## bare TiN(100), reaction Ru(EtCp)2 → C14H17Ru* + H* (by C-H scission, on the surface's metal atoms; Ru(EtCp)2 = bis(ethylcyclopentadienyl)ruthenium) at a full inhibitor layer of 2,2,6,6-tetramethyl-3,5-heptanedione (enol) (bound by Hthd → C11H19O2* + ½ H2; 1.7 per nm²), less one molecule per cell,, 1.78 nm² cell, gas at 10 Pa
transition-state theory on r2SCAN+rVV10 results
remark: not checked against measurements; a higher saddle may lie on the way; no saddle was found; the products lie above the transition state; with estimated vibrations
log10 of the reaction probability per collision (250 °C): -1.8